compound	symmetry	theory	work function [eV]
Cu$_{3}$SiSe$_{4}$(001)	No. 121	r²SCAN	5.49